With DFT-r2SCAN, we obtain for Hf3Ti2MoN6 (space group Pm) (-2.4% (010) biaxial strain) a cell volume per atom of 10.3 Å3/atom.